Ti2GeSi (space group P21/m) by DFT (r2SCAN) → electron–phonon coupling constant times mean square phonon energy (r2SCAN, including any spin–orbit correction) 114 meV², logarithmic average phonon frequency ω_log in r2SCAN, including any spin-orbit correction 26.1 meV